Within r²SCAN, the (001) surface of In2TiO5 (space group Pnma) (ending in O over O and Ti) is found to have an outer atoms move out from slab middle (O) of -0.15 Å. Within r²SCAN, a (110)-oriented BaGe2F6 surface (space group #15) (outermost layer a half-occupied layer of F, subsurface GeF) is found to have an outer atoms move out from slab middle (F) of -0.78 Å. Within r²SCAN, a (112)-oriented Fe3B4 surface (space group #71) (outermost layer B, subsurface FeB) is found to have an outer atoms move out from slab middle (B) of -0.02 Å. Within r²SCAN, a (010)-oriented α-calcium zinc phosphate surface (outermost layer O, subsurface Zn) is found to have an outer atoms move out from slab middle (O) of -0.11 Å. a (010)-oriented LaSi5 surface (space group #12) (outermost layer LaSi5, subsurface LaSi5) was studied in r²SCAN, where its outer atoms move out from slab middle (La) equals -0.16 Å. The (102) surface of HgCdSe2 (space group I-42d) (ending in HgCdSe2 over HgCdSe2) was studied in r2SCAN+rVV10, where its outer atoms move out from slab middle (Se) equals 0.22 Å, its outer atoms move out from slab middle (Cd) equals -0.56 Å and its outer atoms move out from slab middle (Hg) equals -0.57 Å. Within r²SCAN, the (110) surface of AgTiO(AsO4) (space group C2/c) (ending in O over AgOAs) is found to have an outer atoms move out from slab middle (O) of -0.07 Å. Within r²SCAN, the (10-1) surface of CuBS2 (space group P21) (ending in Cu over S) is found to have an outer atoms move out from slab middle (Cu) of -1.09 Å. a (010)-oriented LaPt surface (space group #63) (outermost layer Pt, subsurface La) was studied in r²SCAN, where its outer atoms move out from slab middle (Pt) equals -0.20 Å. Within r²SCAN, a (001)-oriented Mn2CoAl2B2 surface (space group #65) (outermost layer a half-occupied layer of Mn2Co, subsurface Al2B2) is found to have an outer atoms move out from slab middle (Mn) of 0.07 Å and an outer atoms move out from slab middle (Co) of -0.02 Å. Within r²SCAN, a (001)-oriented triclinic disilver dimolybdate surface (outermost layer Ag, subsurface O) is found to have an outer atoms move out from slab middle (Ag) of -0.25 Å. Within r2SCAN+rVV10, a (11-2)-oriented C7H7LaN2O8 surface (space group #2) (outermost layer H (out of H2O2), subsurface HO (out of H2O), H (out of H2O), H, HO2 (out of H2O2) and H) is found to have an outer atoms move out from slab middle (H) of 0.12 Å. Within r²SCAN, the (10-10) surface of GdB2 (space group P6/mmm) (ending in half a plane of Gd over B) is found to have an outer atoms move out from slab middle (Gd) of 0.03 Å. Within r²SCAN, a (11-2)-oriented AgSnVO5 surface (space group #15) (outermost layer O, subsurface O and AgVO) is found to have an outer atoms move out from slab middle (O) of 0.22 Å. a (100)-oriented Ba3Al2N4 surface (space group #52) (outermost layer 2 Ba, subsurface 2 N and 2 N) was studied in r²SCAN (remark: The ionisation energy lies outside the usual range, so it may be wrong), where its outer atoms move out from slab middle (Ba) equals 0.37 Å. Within r2SCAN+rVV10, the (001) surface of Te2O3F2 (space group P-1) (ending in F over OF) is found to have an outer atoms move out from slab middle (F) of 0.01 Å.